Computed values

Within r²SCAN, the (0001) surface plane of h-N$_{3}$W$_{2}$ is found to have a surface energy of 0.05 J/m². The (100) surface plane of ordered In$_{0.2}$Al$_{0.8}$N (Cmc2$_{1}$) was studied in r²SCAN, where its surface energy equals 2.18 J/m². Within r²SCAN, the (0001) surface of CsScO2 (P63/mmc) (remark: may be polar) is found to have a surface energy of 2.04 J/m². The (100) surface plane of AgAlSe$_{4}$Sn (I$\bar{4}$) was studied in r²SCAN, where its surface energy equals 0.55 J/m². Within r²SCAN, the (041) surface plane of O$_{4}$PdZn$_{2}$ (Cmmm) is found to have a surface energy of 1.18 J/m². The (211) surface plane of Bi$_{2}$CdSn (I$\bar{4}$2d) was studied in r2SCAN+rVV10, where its surface energy equals 0.44 J/m². Within r²SCAN, the (001) surface plane of GeOSc (P4/nmm) is found to have a surface energy of 1.06 J/m². Within r2SCAN+rVV10, the (100) surface of HgTe (F-43m) (another cut) is found to have a surface energy of 1.00 J/m². Within r²SCAN, the (150) surface plane of Al$_{3}$La (Cmcm) is found to have a surface energy of 1.04 J/m². The (30$\bar{3}$1) surface plane of B$_{2}$Co$_{3}$Hf (P6/mmm) (spin polarization neglected) was studied in r²SCAN, where its surface energy equals 3.10 J/m². The (331) surface plane of AlGeRu$_{2}$ (Fm$\bar{3}$m) was studied in r²SCAN, where its surface energy equals 2.24 J/m². Within r²SCAN, the (210) surface plane of Bi$_{2}$O$_{5}$Zr (Pnma) is found to have a surface energy of 0.70 J/m². Within r²SCAN, the (010) surface plane of Br$_{4}$Cs$_{2}$Sr (Cmce) is found to have a surface energy of 0.10 J/m². Within r²SCAN, the (013) surface plane of LiO$_{4}$Rh$_{2}$ (P2$_{1}$/c) (remark: perhaps lowered by a distortion) is found to have a surface energy of 1.34 J/m². Within r2SCAN+rVV10, the (100) surface plane of rock-salt SeSr is found to have a surface energy of 0.51 J/m². The (110) surface plane of PbPt$_{2}$SnTi$_{2}$ (P$\bar{4}$m2) was studied in r2SCAN+rVV10, where its surface energy equals 1.99 J/m². Within r²SCAN, the (211) surface plane of As$_{6}$Mg$_{4}$Rh$_{7}$ (Im$\bar{3}$m) is found to have a surface energy of 1.23 J/m². The (30$\bar{3}$2) surface plane of AsHfIr (P$\bar{6}$2m) was studied in r²SCAN (remark: perhaps lowered by a distortion), where its surface energy equals 0.94 J/m². Within r²SCAN, the (203) surface of Sr4As2O (P4/nmm) is found to have a surface energy of 0.61 J/m². Within r2SCAN+rVV10, the (021) surface plane of As$_{4}$Be$_{3}$Ga$_{4}$Te$_{4}$Zn (P222$_{1}$) is found to have a surface energy of 0.70 J/m². Within r2SCAN+rVV10, the (116) surface of Zr2Bi (I4/mmm) is found to have a surface energy of 1.45 J/m². Within r2SCAN+rVV10, the (211) surface of InGa3As4 (I-42m) is found to have a surface energy of 0.92 J/m². The (10$\bar{1}$0) surface plane of As$_{3}$Ba$_{3}$Ca$_{2}$ (P6$_{3}$/mcm) was studied in r2SCAN+rVV10, where its surface energy equals 0.56 J/m². Within r²SCAN, the (101) surface of Li2Mg2Nb5Ir5Zn4Ga2 (Imm2) (remark: may be polar) is found to have a surface energy of 1.98 J/m².